First-principles data

| Compound | Space group | Functional | Result |
|---|---|---|---|
| Ba2MgZn | P4/mmm | r²SCAN | average net Bader charge per Ba atom 0.95 e; average net Bader charge per Mg atom -0.77 e; average net Bader charge per Zn atom -1.13 e |
| Y2B5 | P21/c | r²SCAN | average net Bader charge per Y atom 1.63 e; average net Bader charge per B atom -0.65 e |
| orthorhombic Bi2Te3 (bismuth(III) telluride) | No. 42 | r2SCAN+rVV10 | average net Bader charge per Bi atom 0.78 e; average net Bader charge per Te atom -0.52 e |
| rhombohedral ordered Cs0.625Rb0.375Br | No. 166 | r2SCAN+rVV10 | average net Bader charge per Cs atom 0.83 e; average net Bader charge per Rb atom 0.84 e; average net Bader charge per Br atom -0.84 e |
| monoclinic Na2NiInO4 | No. 10 | r2SCAN+U | average net Bader charge per Na atom 0.86 e; average net Bader charge per Ni atom 1.40 e; average net Bader charge per In atom 1.88 e; average net Bader charge per O atom -1.25 e |
| Nb2RhSi2 | P4/mbm | r²SCAN | average net Bader charge per Nb atom 1.09 e; average net Bader charge per Rh atom -1.06 e; average net Bader charge per Si atom -0.56 e |
| monoclinic Cu8Ga3 | No. 12 | r²SCAN | average net Bader charge per Cu atom -0.09 e; average net Bader charge per Ga atom 0.23 e |
| hexagonal Sc3Pd5In | No. 193 | r²SCAN | average net Bader charge per Sc atom 1.64 e; average net Bader charge per Pd atom -1.00 e; average net Bader charge per In atom 0.10 e |